Calculated properties

[r2SCAN+rVV10] clean Si(001)-(2×1) surface, band of the antisymmetric deformation of GeH3 bonded to Si (2 modes per cell) at the reacting site after the step GeH4(g) → GeH3* + H* (at the two atoms of one dimer (bare Si and bare Si)), 2.4 nm² per periodic cell (remark: the product may have lower forms): intensity-weighted average harmonic wavenumber = 877 cm^-1, harmonic band position after H → D exchange = 624 cm^-1
[PBEsol] α-cristobalite SiO2(101) surface with 4.9 single silanol groups per nm², band of the torsion of OH bonded to Si (one mode per cell) at the reacting site before the step O-HfCl3* + NH3 → O-HfCl2(NH2)* + HCl (earlier: HfCl4 binds at O-H and loses Cl as HCl), 1.6 nm² per periodic cell (remark: such values missed their lab check in r2SCAN+rVV10): ω_harm = 529 cm^-1